## Ca2EuSbBr3 [P4/mmm]
r2SCAN+rVV10 results
modulus of the Eu atomic spin moment with SO coupling: 6.85 μB

## LiNpSbS4 [Imma]
r2SCAN+rVV10 results
modulus of the Np atomic spin moment with SO coupling: 2.79 μB

## Ca2BiMnO6 [C2/m]
r2SCAN+U results
modulus of the Mn atomic spin moment with SO coupling: 3.28 μB

## HfVMn4 [R3m]
r²SCAN results
modulus of the Hf atomic spin moment with SO coupling: 0.23 μB
modulus of the V atomic spin moment with SO coupling: 2.14 μB
spin contribution to the total magnetic moment with SOC: 3.84 μB per formula unit